First-principles data

Crystal & System & Functional & Remark & ε(+1/0) relative to the valence band maximum of bixbyite In$_2$O$_3$ [eV] \\
\hline
O vacancy near the interface of amorphous Al$_2$O$_3$ on bixbyite In$_2$O$_3$(001) & 5.2 Å into the amorphous Al2O3 from interface 1, at a site bonded to 3 Al & HISS & one site in one model; one charge is only metastable; the defect moves or rebonds away from this site; not converged with the cell's size; the same calculation in HSE06 missed its lab check & 4.90 \\